DFT results

amorphous oxide with a metal composition of In:Ga:Zn = 1:3:6, H atom (neighbours Zn at 1.62 Å (which has 3 O), Zn at 1.67 Å (3 O); nearest O at 2.63 and 2.64 Å) at an O vacancy holding one H (charge -1; as H on metal; the missing O was bonded to 1 Ga and 3 Zn; nearest metals Zn at 1.7 Å, Ga at 1.8 Å, Zn at 2.1 Å, Zn at 2.1 Å and Ga at 3.4 Å); HSE06 on r2SCAN geometries (remark: such values missed their lab check, which had only other elements; a learned potential made the glass; it may ionize in a larger cell; metals trap two of the electrons, and in HSE06 such forms are almost never as stable as charge +1); quadrupole coupling C_Q of ²H: 0.066 MHz; field-gradient asymmetry η: 0.60
TiN(111), with a full layer of NH in the places of the next N, Ti atom (in F3Ti; bonded to 3 F, and to N of the surface) of the adsorbed product of the step N-H* + TiF4 → N-TiF3* + HF, coverage 1.08 per nm²; r2SCAN ΔSCF on r2SCAN+rVV10 geometries (remark: its lab check passed, but had no case like this; an idealized termination; its calibration, in a metal, may not carry over; the product may have lower forms; less sure for a transition metal in a compound); core-level Ti 2p3/2 binding energy (from the Fermi level, calibrated to one measured line): 456.37 eV
Ru(EtCp)2 adsorbed on bare monoclinic HfO2(001), coverage 0.95 per nm², intact; ωB97M-V//r2SCAN+rVV10 (remark: not checked against measurements; partly dissociated, with a bond stretched by over 18%; the surface is metastable, as it has a lower form; a bond of the surface opens); adsorption energy (negative if bound): -1.35 eV
aluminum nitride (AlN) in P6_3mc, no. 186, primary Al recoil, WZ, PKA coordinated by 4 N, 192 atoms, 0 K, [-0.73 1 -0.27 -0.28] recoil, 43° to a PKA→bonded neighbor vector, impact parameter b = 1.0 Å for N 3.5 Å downrange, single run, E_PKA = 88.7 eV; r²SCAN (remark: not checked against measurements); potential energy over the perfect crystal's (at the trajectory's highest frame): 64.79 eV